Task: estimate the HISS result for orthorhombic Fe2BiSbO8 [Immm, orthorhombic] (remark: not the ground state; doubtful: the cell and its end members may not have kept one structure).
Answer: energy of mixing from FeBiO4 and FeSbO4 in the Cmmm structure 3.225 meV/atom